Simulation summary

With transition-state theory on PBE0-D3(BJ), we obtain for the gas-phase reaction BMe2(nBu) → BHMe2 + C4H8 (C4H8: 1-butene) (remark: not checked against measurements; the saddle lies below the separated products) a log10 of the high-pressure-limit unimolecular rate constant k∞ in s⁻¹ at 200 °C of -3.1, a log10 of the high-pressure-limit unimolecular rate constant k∞ in s⁻¹ at 300 °C of -0.3 and a log10 of the high-pressure-limit unimolecular rate constant k∞ in s⁻¹ at 400 °C of 1.6.
Calculations on tricarbonyl(trimethylenemethane)ruthenium adsorbed on bare Ru(0001) (1.01 nm² cell, gas at 10 Pa) with transition-state theory on r²SCAN+rVV10 (remark: the adsorbed molecule has a nearly broken bond) yield a log10 of the fractional coverage of physisorbed or chemisorbed intact molecules in equilibrium with the gas at 250 °C, not counting reactions of 0.0.
With r²SCAN + spin-orbit coupling + Boltzmann transport with a constant mean free path, we obtain for La3Ni3Zn in Cmcm (r2SCAN structure, axes a < b < c) (remark: the same calculation in r2SCAN missed its lab check; a component's sign depends on the scattering that is assumed) an ordinary RH at 295 K (H ∥ a, low-field limit, negative if electron-like) of -7.50 ×10⁻¹⁰ m³/C, an initial slope dρ_H/dB of the ordinary Hall resistivity for B ∥ b at 295 K (negative if electron-like) of 0.697 ×10⁻¹⁰ m³/C, a normal Hall coefficient at 295 K in a weak magnetic field parallel to c (negative for n-type conduction) of -1.14 ×10⁻¹⁰ m³/C and an ordinary Hall coefficient R0 in the weak-field limit at 295 K, averaged over directions (negative for electron-like carriers) of -2.65 ×10⁻¹⁰ m³/C.
With ωB97M-V/SMD//B3LYP-D4, we obtain for the aqueous cleavage of the Si-Br bond of Si(SiH3)3-Br (a cluster model of silicon after a halogen's etch) by F⁻ (3 further explicit waters, etchant at 1 mol/L, associative path) (remark: this method missed its lab check; no saddle was found, so a constrained structure stands in for it; in ωB97M-V/SMD it lies below a neighboring minimum, so is no barrier from that side) a ΔG of TS1 for Si-F bond formation at 25 °C with respect to the separate reactants of 35.6 kJ/mol.
With DD-PBE0, we obtain for substitutional N at the O site in a-InGaZnO with In:Ga:Zn = 2:1:3 (O site with Ga–O = 1.89 Å and In–O = 2.09, 2.19 Å before defect formation) (remark: a learned potential made the glass; not checked against measurements, and a related check on crystals missed; a single hole may be bound too weakly; one site in one model; may include the glass's own relaxation) a trap depth Ec − Et (1+/0) of 0.67 eV, a trap depth Ec − Et (0/1-) of 0.61 eV, a trap level Et − Ev (1+/0) of 2.22 eV and a trap level Et − Ev (0/1-) of 2.29 eV.
With HSE06 on r²SCAN+rVV10 geometries, we obtain for AlN (wurtzite), Nd content 33.3% of cation sites (cell and ions relaxed to zero stress, single Al32Nd16N48 SQS cell) (remark: this method missed its lab check; 4f levels left out) a calculated VBM–CBM gap (counting any defect levels) of 3.26 eV.
Calculations on the gas-phase dissociative ionization e⁻ + SiF3(Me-amd) → SiF2(Me-amd) + F⁺ + 2 e⁻ (Me-amd: N,N'-dimethylacetamidinato) with B2GP-PLYP-D3(BJ)//ωB97X-D3(BJ) (remark: not checked against measurements) yield a 0 K thermochemical threshold energy of 24.25 eV.
Calculations on an isolated pair of neutral Ag and Os atoms (lowest electronic state found, relative to the separate atoms) with scalar-relativistic r²SCAN (remark: not checked against measurements) yield a V(r = 0.9 Å) of 422.8 eV and a V(r = 1 Å) of 258.5 eV.
With r²SCAN+rVV10//rev-vdW-DF2, we obtain for the reaction Ni(acac)2* + H* → Ni(acac)* + Hacac* on Al/Ni-terminated NiAl(110) (Hacac: acetylacetone (enol), acac: acetylacetonate) (remark: this method puts whole depositions too far uphill) a reaction energy relative to isolated adsorbed species, without coadsorbate interactions of 0.53 eV.
Calculations on layered hexagonal (held flat) AlN with Lu on 8.33% of the cation sites (clamped to the wurtzite phase's (0001) plane at 0% biaxial strain, one quasi-random Al44Lu4N48 cell) with LDA (remark: not checked against measurements) yield a relative energy (wurtzite film = 0) of 368.9 meV per formula unit.
Calculations on iridium tetrafluoride in Fdd2 with rev-vdW-DF2 (remark: open d shells are described poorly without a U) yield an average volume per atom of 12.9 A^3/atom.
Calculations on an isolated pair of neutral He and Ge atoms (lowest electronic state found, classical scattering by the repulsive part of the potential, He striking Ge at rest, by laboratory energy) with scalar-relativistic r²SCAN (remark: not checked against measurements) yield a nuclear stopping cross section per target atom at a projectile energy of 106 eV of 14.0 eV Å², a nuclear stopping cross section per target atom at a projectile energy of 317 eV of 19.9 eV Å², a nuclear stopping cross section per target atom at a projectile energy of 1055 eV of 25.1 eV Å² and a nuclear stopping cross section per target atom at a projectile energy of 3165 eV of 27.3 eV Å².